First-principles data

HISS predicts that the point defect Pb(Si) (site 3 of 3) in Sr2Pd3ZnSi4 (space group C222, orthorhombic) (1 in 12) has an electronic density of states near the Fermi level (within about 0.4 eV) of 0.307 states/eV per atom.
HSE06 predicts that Nb8Sn3AuC4 (space group Imm2) has an electronic density of states near the Fermi level (within about 0.4 eV) of 0.388 states/eV per atom.
GGA-PBEsol gives the point defect Y(Au) in A15 Ta3Au (space group Pm-3n, cubic) (1 in 8) an electronic density of states near the Fermi level (within about 0.4 eV) of 1.050 states/eV per atom.
BEEF-vdW predicts that HfTiV2O8 (space group Cmmm, orthorhombic) has an electronic density of states near the Fermi level (within about 0.4 eV) of 0.406 states/eV per atom, a DOS spin polarization near EF of 96.23 % and a maximum local spin moment of 1.006 Bohr magnetons.
HSE12s gives the point defect P(Te) (site 6 of 7) in Zr3TiSeTe7 (space group P3m1, trigonal) (1 in 21) an electronic density of states near the Fermi level (within about 0.4 eV) of 0.189 states/eV per atom.
GGA-PBEsol gives Sc substituting for Sn (site 2 of 2) in SnSiGe2 (space group R3m) (1 in 8) an electronic density of states near the Fermi level (within about 0.4 eV) of 0.154 states/eV per atom.
r²SCAN predicts that Cu substituting for Co (next to 4 Co, 2 Mn, 4 Ni and 2 Pt) in MnCo3PtNi3 (space group Pmm2) (1 in 12) has an electronic density of states near the Fermi level (within about 0.4 eV) of 0.804 states/eV per atom, a DOS spin polarization near EF of -60.79 %, a total spin moment ms of the cell of 45.77 Bohr magnetons and a maximum local spin moment of 3.611 Bohr magnetons.
r2SCAN+D3(BJ) gives the point defect Te(Se)× (site 1 of 3) in Pt3SSe3Te2 (space group Cm, monoclinic) (27-atom cell) an electronic density of states near the Fermi level (within about 0.4 eV) of 0.232 states/eV per atom.
OFR2 predicts that the point defect V(Ge)× (4-fold site) in Sr2Cu4InGe3 (space group P-4m2, tetragonal) (30-atom cell) has an electronic density of states near the Fermi level (within about 0.4 eV) of 0.466 states/eV per atom.
BEEF-vdW gives BaCa4Pd5 (space group P4/mmm, tetragonal) an electronic density of states near the Fermi level (within about 0.4 eV) of 0.368 states/eV per atom.
r²SCAN gives AgAl (space group P3m1, trigonal) an electronic density of states near the Fermi level (within about 0.4 eV) of 0.273 states/eV per atom.
SCAN+rVV10 predicts that Ti2IrGe2 (space group P4/mnc, tetragonal) has an electronic density of states near the Fermi level (within about 0.4 eV) of 0.623 states/eV per atom.
r²SCAN gives Sr4Ga3Ge (space group Pmm2, orthorhombic) an electronic density of states near the Fermi level (within about 0.4 eV) of 0.604 states/eV per atom.
GGA-PBEsol predicts that Co substituting for Sn in Pd2Sn (space group Pnma) (1 in 8) has an electronic density of states near the Fermi level (within about 0.4 eV) of 0.481 states/eV per atom, a DOS spin polarization near EF of -31.67 %, a total spin moment ms of the cell of 2.251 Bohr magnetons and a maximum local spin moment of 2.067 Bohr magnetons.
GGA-PBEsol gives Ni substituting for Ir in BaIrO5 (space group P-1) (1 in 4) an electronic density of states near the Fermi level (within about 0.4 eV) of 0.472 states/eV per atom, a DOS spin polarization near EF of -27.02 %, a total spin moment ms of the cell of 2.327 Bohr magnetons and a maximum local spin moment of 0.581 Bohr magnetons.
HSE06 gives A15 Nb3Pt (space group Pm-3n, cubic) an electronic density of states near the Fermi level (within about 0.4 eV) of 0.862 states/eV per atom.
r²SCAN gives Au substituting for Si in Co2Si (space group Pnma) (1 in 8) an electronic density of states near the Fermi level (within about 0.4 eV) of 0.731 states/eV per atom, a DOS spin polarization near EF of -46.84 %, a total spin moment ms of the cell of 16.09 Bohr magnetons and a maximum local spin moment of 1.654 Bohr magnetons.
r2SCAN+SOC predicts that the point defect Cu(Pt) in NbRuPt2 (space group P4/mmm, tetragonal) (6.25% Cu) has an electronic density of states near the Fermi level (within about 0.4 eV) of 0.525 states/eV per atom.
optB88-vdW predicts that the point defect V(Se)× (site 3 of 3) in TaWSSe3 (space group P-6m2, hexagonal) (36-atom cell) has an electronic density of states near the Fermi level (within about 0.4 eV) of 0.438 states/eV per atom.
BEEF-vdW predicts that Ga substituting for Ti in C15 TiCo2 (space group Fd-3m) (1 in 8) has an electronic density of states near the Fermi level (within about 0.4 eV) of 1.487 states/eV per atom.
r2SCAN+rVV10 gives the point defect Co(Rh) in TiIr6Rh (space group Fm-3m, cubic) (1 in 4) an electronic density of states near the Fermi level (within about 0.4 eV) of 0.798 states/eV per atom, a DOS spin polarization near EF of 0.15 % and a maximum local spin moment of 1.957 Bohr magnetons.
r2SCAN+SOC gives Pt substituting for Ir in Ir4InSe8 (space group I-4m2) (1 in 8) an electronic density of states near the Fermi level (within about 0.4 eV) of 0.374 states/eV per atom.
GGA-PBEsol predicts that Pd2AuBi (space group Fm-3m, cubic) has an electronic density of states near the Fermi level (within about 0.4 eV) of 0.370 states/eV per atom.
HSE06 predicts that the (11-20) surface of HfPo (space group P6_3/mmc, hexagonal) (3.7 Å film) has an electronic density of states near the Fermi level (within about 0.4 eV) of 0.996 states/eV per atom.
BEEF-vdW gives the point defect Co(Ni) (10-fold site) in PtPd3Ni4Si8 (space group Pm, monoclinic) (1 in 8) an electronic density of states near the Fermi level (within about 0.4 eV) of 0.279 states/eV per atom.
OFR2 gives the point defect V(Mo)× in Mo2Al (space group P-3m1, trigonal) (27-atom cell) an electronic density of states near the Fermi level (within about 0.4 eV) of 0.530 states/eV per atom.
GGA-PBEsol gives Fe12Si3Ge (space group Pm-3m, cubic) an electronic density of states near the Fermi level (within about 0.4 eV) of 0.925 states/eV per atom, a DOS spin polarization near EF of 12.96 %, a maximum local spin moment of 2.493 Bohr magnetons, a magneto-crystalline anisotropy energy per atom (positive values indicate an easy axis) of 0.000 meV per atom, a K_MCA (> 0 for an easy axis) of 0.000 MJ/m³ and an orbital magnetic moment of the most magnetic element of 0.027 Bohr magnetons.
MS-B86bl gives Cl substituting for S in 2H-NbS2 (space group P63/mmc) (1 in 16) (remark: doubtful: the cells may differ in a second way, such as a distortion that only some of them made, so their differences needn't come from the stated change) an electronic density of states near the Fermi level (within about 0.4 eV) of 0.570 states/eV per atom.
LDA predicts that MoGeSi (space group P4/nmm, tetragonal) has an electronic density of states near the Fermi level (within about 0.4 eV) of 0.150 states/eV per atom.
AM05 predicts that Ca2InGaPN (space group Imm2, orthorhombic) has an electronic density of states near the Fermi level (within about 0.4 eV) of 0.194 states/eV per atom.
HSE06 predicts that the point defect Ag(i)× in Sr2MgAg3Al4 (space group P-4m2, tetragonal) (30-atom cell) has an electronic density of states near the Fermi level (within about 0.4 eV) of 0.419 states/eV per atom.
r2SCAN+SOC gives Pt8AgAu (space group P2/m, monoclinic) an electronic density of states near the Fermi level (within about 0.4 eV) of 1.103 states/eV per atom.